Simulation summary

Calculations on the reaction Al(acac)2* + F* + Sn(acac)2(g) → Al(acac)3* + SnF(acac)(g) at a top Al atom (originally bonded to 3 F and 3 O) on α-Al$_2$O$_3$(0001) slab with a fluorinated surface holding 10.2 F per nm² (rebuilt surface geometry, in-plane cell area 1.37 nm²) with ωB97M-V//r²SCAN+rVV10 (remark: not checked against measurements; a state may be metastable; crowded by its periodic images; the starting site has a lower form; the surface has many rebuilt forms, and lower ones may exist) yield a reaction energy of the ligand's uptake of -0.21 eV.
With r²SCAN+rVV10, we obtain for the reaction InI* + F* + SiI4(g) → InI2* + SiFI3(g) at a top In atom (originally bonded to 3 O and 3 F) on surface-fluorinated bixbyite In$_2$O$_3$(111) (F coverage: 3.4 atoms/nm²) (1.78 nm² surface cell) (remark: not checked against measurements; a state may be metastable) a reaction energy of the ligand's uptake of -0.94 eV.
With HSE06-D3(BJ)//r²SCAN+rVV10, we obtain for the reaction Hf* + Cl* + iPrOH(g) → Hf(OiPr)* + HCl(g) at a top Hf atom (originally bonded to 4 O and 3 Cl) on surface-chlorinated monoclinic HfO$_2$($\bar{1}$11) (Cl coverage: 9.2 atoms/nm²) (1.31 nm² surface cell) (remark: not checked against measurements; a state may be metastable; includes the strain of a crowded layer; may include a rearrangement of the surface) a reaction energy of the ligand's uptake of -0.26 eV.
With r²SCAN+rVV10, we obtain for the reaction Ga* + PMe3(g) → Ga(PMe3)* at a top Ga atom (originally bonded to 5 F) on GaF$_3$(01$\bar{1}$2) slab at its fivefold-coordinated site (2.01 nm² surface cell) (remark: not checked against measurements) a reaction energy of the ligand's uptake of -2.66 eV.
Calculations on the reaction AlI2* + F* + HI(g) → AlI3* + HF(g) at a top Al atom (originally bonded to 4 F and 2 O) on non-crystalline AlOF (rebuilt surface geometry, in-plane cell area 1.39 nm²) with r²SCAN+rVV10 (remark: not checked against measurements; a state may be metastable; one site of one small amorphous model) yield a reaction energy of the ligand's uptake of 1.65 eV.
Calculations on the reaction Zn* + CH3CN(g) → Zn(CH3CN)* at a top Zn atom (originally bonded to 4 F and 1 O) on fluorinated wurtzite ZnO(10-10), with 11.9 F per nm² (1.34 nm² cell) with ωB97M-V//r²SCAN+rVV10 (remark: not checked against measurements; the surface is metastable, as it has a lower form) yield a reaction energy of the ligand's uptake of -0.93 eV.
Calculations on the reaction Ga* + F* + Hdmae(g) → Ga(dmae)* + HF(g) (dmae = 2-dimethylaminoethoxide) at a top Ga atom (originally bonded to 3 F and 2 O) on β-Ga$_2$O$_3$(010) slab with a fluorinated surface holding 11.6 F per nm² (1.37 nm² surface cell) with rev-vdW-DF2//r²SCAN+rVV10 (remark: not checked against measurements; the surface is metastable, as it has a lower form) yield a reaction energy of the ligand's uptake of -1.50 eV.
Calculations on the reaction In(CH3)* + F* + CH4(g) → In(CH3)2* + HF(g) at a top In atom (originally bonded to 6 F) on InF3(01-12) (1.17 nm² cell) with rev-vdW-DF2//r²SCAN+rVV10 (remark: not checked against measurements; a state may be metastable) yield a reaction energy of the ligand's uptake of 1.62 eV.
With RPBE//r²SCAN+rVV10, we obtain for the reaction Hf* + TMEDA(g) → Hf(TMEDA)* (TMEDA = tetramethylethylenediamine) at the added Hf atom (originally bonded to 6 F) on HfF$_4$(100) with an extra HfF$_4$ formula unit (1.52 nm² surface cell) (remark: not checked against measurements) a reaction energy of the ligand's uptake of -0.51 eV.
With HSE06-D3(BJ)//r²SCAN+rVV10, we obtain for the reaction Zr* + H(Me2amd)(g) → Zr(Me2amd)* + H* (on O) (Me2amd = N,N'-dimethylacetamidinate) at a top Zr atom (originally bonded to 6 O) on clean m-ZrO$_2$($\bar{1}$11) (1.33 nm² surface cell) (remark: not checked against measurements) a reaction energy of the ligand's uptake of -2.11 eV.
Calculations on the reaction HfI2* + F* + HI(g) → HfI3* + HF(g) at a top Hf atom (originally bonded to 6 F) on HfF$_4$ (100) (1.52 nm² surface cell) with HSE06-D3(BJ)//r²SCAN+rVV10 (remark: not checked against measurements; a state may be metastable) yield a reaction energy of the ligand's uptake of 0.73 eV.
Calculations on the reaction Hf(hfac)3* + F* + Hhfac(g) → Hf(hfac)4* + HF(g) at a top Hf atom (originally bonded to already come out onto the surface, 6.3 Å from its site, and has 6 F) on surface-fluorinated monoclinic HfO$_2$($\bar{1}$11) (F coverage: 18.3 atoms/nm²) (rebuilt surface geometry, in-plane cell area 1.31 nm²) with RPBE//r²SCAN+rVV10 (remark: not checked against measurements; crowded by its periodic images; the surface has many rebuilt forms, and lower ones may exist; the surface is metastable, as it has a lower form) yield a reaction energy of the ligand's uptake of 1.35 eV.
Calculations on the reaction Zr* + F* + Sn(acac)2(g) → Zr(acac)* + SnF(acac)(g) at a top Zr atom (originally bonded to 6 F) on ZrF$_4$ (β polymorph), ($\bar{1}$11) surface (1.80 nm² surface cell) with r²SCAN+rVV10 (remark: not checked against measurements) yield a reaction energy of the ligand's uptake of -0.63 eV.
With RPBE//r²SCAN+rVV10, we obtain for the reaction Al(NMe2)2* + F* + Ga(NMe2)3(g) → Al(NMe2)3* + GaF(NMe2)2(g) at the added Al atom (originally bonded to 5 F) on α-AlF$_3$(01$\bar{1}$2) decorated with a single added AlF$_3$ unit (1.92 nm² surface cell) (remark: not checked against measurements) a reaction energy of the ligand's uptake of 0.72 eV.
Calculations on the reaction La(CH3)* + F* + Al(CH3)3(g) → La(CH3)2* + AlF(CH3)2(g) at a top La atom (originally bonded to 9 F) on LaF$_3$ (0001) (1.33 nm² surface cell) with r²SCAN+rVV10 (remark: not checked against measurements) yield a reaction energy of the ligand's uptake of 0.90 eV.
With ωB97M-V//r²SCAN+rVV10, we obtain for the reaction Ni(dmae)* + Cl* + Hdmae(g) → Ni(dmae)2* + HCl(g) (dmae = 2-dimethylaminoethoxide) at a top Ni atom (originally bonded to 5 Cl) on NiCl$_2$ (10$\bar{1}$4) (1.44 nm² surface cell) (remark: not checked against measurements) a reaction energy of the ligand's uptake of -0.45 eV.
With r²SCAN+rVV10, we obtain for the reaction Si* + F* + C2H6(g) → Si(C2H5)* + HF(g) at a top Si atom (originally bonded to 3 O and 1 F) on amorphous SiO$_2$ surface with an F coverage of 4.1 nm⁻² (1.45 nm² surface cell) (remark: not checked against measurements; one patch of a glass that a learned potential made) a reaction energy of the ligand's uptake of 1.48 eV.
With rev-vdW-DF2//r²SCAN+rVV10, we obtain for the reaction Ti(acac)2* + F* + Hacac(g) → Ti(acac)3* + HF(g) at a top Ti atom (originally bonded to 4 O and 2 F) on anatase TiO$_2$(101) covered with 10.3 F per nm² (1.16 nm² surface cell) (remark: not checked against measurements; a state may be metastable; crowded by its periodic images) a reaction energy of the ligand's uptake of 0.80 eV.
Calculations on the reaction Sc* + F* + Ga(NMe2)3(g) → Sc(NMe2)* + GaF(NMe2)2(g) at a top Sc atom (originally bonded to 5 F) on ScF$_3$(100) slab at its fivefold-coordinated site (1.62 nm² surface cell) with r²SCAN+rVV10 (remark: not checked against measurements; a state may be metastable) yield a reaction energy of the ligand's uptake of 0.37 eV.